* Rh-Al compound RhAl5 in I4/mcm, no. 140: DFT-r2SCAN Rh 4d electron count per atom (filled states) 8.5, DOS-weighted average of E − E_F over occupied Rh 4d states -3.68 eV, Al 3p electron count per atom (filled states) 2.1, DOS-weighted average of E − E_F over occupied Al 3p states -3.82 eV
* francium gallium aluminum selenide Fr2GaAlSe4 in C2, no. 5: r2SCAN + spin-orbit coupling valence-band spin splitting 0.00 meV, conduction-band spin splitting Δ_c 0.00 meV
* cobalt ruthenium phosphide CoRuP in P4/nmm, no. 129: DFT-r2SCAN absorption cross section per particle volume (C_abs/V) for a small sphere immersed in water, 400 to 700 nm 11 μm²/μm³, absorption cross section per particle volume (C_abs/V) for a small sphere immersed in water, 700 to 1350 nm 2.5 μm²/μm³
* Sc-Co-Ni compound Sc2CoNi3 in P6_3/mmc, no. 194: DFT-r2SCAN formation energy from the elements -0.39 eV per atom
* C11H14BrNO3S in P-1, no. 2: r2SCAN+rVV10 DOS effective mass m_d* of the conduction band 4.7 m0, effective density of states at the conduction band edge at room temperature 2.6e+20 cm^-3, energy separation to the next conduction band 0.17 eV, hole effective mass 6.0 m0, m_h* (DOS) 6.1 m0, effective density of states in the valence band at room temperature 3.8e+20 cm^-3
* Sr-Ca-Zn-Ga compound SrCaZn2Ga2 in P-3m1, no. 164: DFT-r2SCAN ρλ figure of merit along the worst transport axis 23.6 ×10⁻¹⁶ Ω m²
* NaSbO2F2 in P21/c: r2SCAN shifted to the HSE06 gap refractive index n at 589 nm for polarisation normal to (100) 1.62, refractive index n along [010] at λ = 589 nm 1.66, real part of the refractive index for E ∥ c at 589 nm 1.68
* barium rhodium arsenide Ba6Rh2As in C2/m, no. 12: r2SCAN+rVV10 Ba-5d N(E_F) per eV per Ba atom 0.46, Rh-4d N(E_F) per eV per Rh atom 0.19, As-4s N(E_F) per eV per As atom 0.005, As-4p N(E_F) per eV per As atom 0.18
* palladium gold telluride Pd4AuTe in Cmmm, no. 65: DFT-r2SCAN ρλ figure of merit along the worst transport axis 14.5 ×10⁻¹⁶ Ω m²
* Ti-Ta-Sn compound TiTa5Sn2 in P-4m2, no. 115: DFT-r2SCAN ρλ figure of merit along the worst transport axis 16.5 ×10⁻¹⁶ Ω m²
* rubidium silver mercury chloride Rb3AgHg2Cl8 in P-3m1, no. 164: r2SCAN+rVV10 Bader partial charge averaged over Rb sites 0.89 e, Bader partial charge averaged over Ag sites 0.66 e, Bader partial charge averaged over Hg sites 0.85 e, Bader partial charge averaged over Cl sites -0.63 e
* uranyl divanadate in P2_1/c, no. 14: DFT-r2SCAN O 2p electron count per atom (filled states) 4.5, normalized first moment of the occupied O 2p projected density of states about the VBM -2.31 eV